Simulation summary

compound  symmetry  system  method  remark  result
M-type YTaO₄  -  temp. 300 K  DFT-r2SCAN  -  lattice thermal conductivity within one 100 nm grain (a) 4.7 W/(m K); lattice thermal conductivity within one 100 nm grain (b) 3.1 W/(m K); lattice thermal conductivity within one 100 nm grain (c) 4.7 W/(m K)
Cu₃NbSe₂S₂  No. 35  -  DFT-r2SCAN  signs depend on the cell's orientation  second-harmonic coefficient (d31) 10.8 pm/V; second-harmonic coefficient (d32) -8.61 pm/V; second-harmonic coefficient (d33) -7.02 pm/V